First-principles data

LaSnI [P4/nmm] by r²SCAN+rVV10 => density 6.61 g/cm³, cohesive energy 4.31 eV/atom, states at Fermi level 0.217 per eV per atom
Zr2TlN MAX phase by r²SCAN+rVV10 => volume 18 Å³ per atom